Calculated properties

PBEsol predicts that a 6-atom Ni cluster on bare θ-TaN(0001), ending in Ta (lowest flat-lying form) has a shortest Ni-Ni distance within the cluster of 2.60 Å, a shortest distance to a surface Ta atom of 2.40 Å, a net Bader charge on the cluster of -2.86 e, a net Hirshfeld spin moment on the cluster of 0.0 μB and an adhesion energy against the free cluster frozen in this shape (positive if bound) of 21.36 eV.
r²SCAN+rVV10 gives a supported Ni_3 cluster on bare WC(0001), W-terminated (lowest-energy 3D or upright configuration) a shortest Ni-Ni distance within the cluster of 2.32 Å, a shortest distance to a surface W atom of 2.41 Å, a net Bader charge on the cluster of -0.76 e, a net Hirshfeld spin moment on the cluster of 1.7 μB and an adhesion energy against the free cluster frozen in this shape (positive if bound) of 7.61 eV.
r²SCAN+rVV10 predicts that Ni_4 cluster on the clean m-HfO2(-111) surface (lowest-energy 3D or upright configuration) has a shortest Ni-Ni distance within the cluster of 2.22 Å, a shortest distance to a surface O atom of 1.91 Å, a net Bader charge on the cluster of 0.30 e, a net Hirshfeld spin moment on the cluster of 2.2 μB and an adhesion energy against the free cluster frozen in this shape (positive if bound) of 5.71 eV.
r²SCAN+rVV10 gives 4-atom Ni cluster on α-cristobalite SiO2(101) with 4.9 F per 100 Å² (lowest-energy 3D or upright configuration) a shortest Ni-Ni distance within the cluster of 2.22 Å, a shortest distance to a surface O atom of 1.91 Å, a net Bader charge on the cluster of 0.66 e, a net Hirshfeld spin moment on the cluster of 2.1 μB and an adhesion energy against the free cluster frozen in this shape (positive if bound) of 1.62 eV.